DFT results

LaSH (P-6m2, no. 187) | r2SCAN | theoretical density 5.173 g/cc | average nearest-neighbour interatomic distance 2.560 Å | a 4.012 Å | c lattice constant 3.960 Å | mean distance d_avg of the 3 nearest atoms from the La site 2.316 Å